According to PBEsol, InLaPdPt (R3m) has a density of states within about 0.2 eV of the Fermi energy of 0.506 states/eV per atom, an average band velocity magnitude at E_F of 5.413 10⁵ m/s, an isotropic shear modulus μ (Hill approximation) of 34.22 GPa, a polycrystalline Young's modulus (Hill) of 91.25 GPa, a single-crystal elastic constant C11 of 163.3 GPa and a single-crystal elastic constant C12 of 86.38 GPa.

At the LDA level, AsGa3Sb2 (P3m1) (external pressure of 8 GPa) shows a density of states within about 0.2 eV of the Fermi energy of 0.023 states/eV per atom.

According to HSE06, CoCuNi (P4mm) has a density of states within about 0.2 eV of the Fermi energy of 0.282 states/eV per atom, a spin polarisation of the electronic states near the Fermi level of -28.90 % and a maximum site-projected spin moment of 2.230 Bohr magnetons.

At the PBEsol level, CaGaMgSr (F-43m) shows a density of states within about 0.2 eV of the Fermi energy of 0.610 states/eV per atom, an average band velocity magnitude at E_F of 5.156 10⁵ m/s, an isotropic shear modulus μ (Hill approximation) of 18.64 GPa, a polycrystalline Young's modulus (Hill) of 46.28 GPa, a single-crystal elastic constant C11 of 42.69 GPa and a single-crystal elastic constant C12 of 23.33 GPa.

According to TM, Mg3Sc2 (R-3m) has a density of states within about 0.2 eV of the Fermi energy of 1.106 states/eV per atom.

At the r²SCAN level, MoTi2Zn3 (P4/mmm) shows a density of states within about 0.2 eV of the Fermi energy of 0.767 states/eV per atom, an orientationally averaged unscreened plasma frequency of 4.622 eV, a free-carrier plasma energy in the ab plane of 5.188 eV, a c-axis unscreened plasma energy of 3.203 eV, a direction-averaged ρλ of 10.33 10⁻¹⁶ Ω m² and an in-plane ρλ product of 8.399 10⁻¹⁶ Ω m².

At the LDA (VWN) level, LaSn2 (P-3m1) shows a density of states within about 0.2 eV of the Fermi energy of 0.706 states/eV per atom and an average band velocity magnitude at E_F of 5.203 10⁵ m/s.

At the r²SCAN level, Mn2N (Pnnm) shows a density of states within about 0.2 eV of the Fermi energy of 0.388 states/eV per atom, a spin polarisation of the electronic states near the Fermi level of 12.56 % and a maximum site-projected spin moment of 2.516 Bohr magnetons. In experiments on Mn2N (ξ-Fe2N type, Pbcn), the ordered moment is 1.4 μB (for Mn, 230 K, neutron diffraction).

According to HSE06, Pt2Ta (Cmcm) (-0.75% [100] uniaxial strain) has a density of states within about 0.2 eV of the Fermi energy of 0.302 states/eV per atom, a strain energy E_s of 4.326 meV/atom and a uniaxial stress σ (positive in tension) of -3.166 GPa.

At the PBEsol+SOC level, CoFeSiW (F-43m) shows a density of states within about 0.2 eV of the Fermi energy of 0.974 states/eV per atom, a maximum site-projected spin moment of 1.237 Bohr magnetons and a largest orbital moment magnitude on any atom of 0.063 Bohr magnetons.

According to AM05, ordered Ta0.5Nb0.5Mo3 (Amm2) has a density of states within about 0.2 eV of the Fermi energy of 0.511 states/eV per atom.

At the r²SCAN level, Ni2PdSn4 (R-3m) (external pressure of 16 GPa) shows a density of states within about 0.2 eV of the Fermi energy of 0.286 states/eV per atom.

At the revTPSS level, Hf2MoPd (P4/mmm) shows a density of states within about 0.2 eV of the Fermi energy of 0.660 states/eV per atom and an average band velocity magnitude at E_F of 4.149 10⁵ m/s.

At the vdW-DF3-opt1 level, MoP2 (Cmc2_1) shows a density of states within about 0.2 eV of the Fermi energy of 0.170 states/eV per atom.

At the WC level, CGa2Ti6 (P4/mmm) shows a density of states within about 0.2 eV of the Fermi energy of 1.037 states/eV per atom.

According to PBEsol, AlCu3 (I4/mmm) has a density of states within about 0.2 eV of the Fermi energy of 0.310 states/eV per atom and an average band velocity magnitude at E_F of 9.408 10⁵ m/s.

At the r²SCAN level, MoNZr (Pmn2_1) shows a density of states within about 0.2 eV of the Fermi energy of 0.530 states/eV per atom, an orientationally averaged unscreened plasma frequency of 4.249 eV and a direction-averaged ρλ of 12.30 10⁻¹⁶ Ω m².

According to r²SCAN+rVV10, MnP-type GeNi has a density of states within about 0.2 eV of the Fermi energy of 0.296 states/eV per atom.

At the LDA level, Fe7Ga (Fm-3m) shows a density of states within about 0.2 eV of the Fermi energy of 1.344 states/eV per atom, a spin polarisation of the electronic states near the Fermi level of -6.65 % and a maximum site-projected spin moment of 2.264 Bohr magnetons.

According to LAK, ordered Mo0.5W0.5Ge2 (Cmmm) has a density of states within about 0.2 eV of the Fermi energy of 0.123 states/eV per atom.

At the r²SCAN level, AlCuNi2 (P4/mmm) shows a density of states within about 0.2 eV of the Fermi energy of 0.253 states/eV per atom, an average band velocity magnitude at E_F of 4.725 10⁵ m/s, an orientationally averaged unscreened plasma frequency of 4.061 eV, a free-carrier plasma energy in the ab plane of 3.500 eV, a c-axis unscreened plasma energy of 4.997 eV and a direction-averaged ρλ of 18.06 10⁻¹⁶ Ω m².

According to r²SCAN, PdCuAsO (P4/nmm) has a density of states within about 0.2 eV of the Fermi energy of 0.533 states/eV per atom.

At the HSE06 level, AlTaW2 (Fm-3m) shows a density of states within about 0.2 eV of the Fermi energy of 0.712 states/eV per atom and an average band velocity magnitude at E_F of 5.344 10⁵ m/s.

At the r²SCAN level, AlO2Tl (P6_3/mmc) shows a density of states within about 0.2 eV of the Fermi energy of 0.091 states/eV per atom.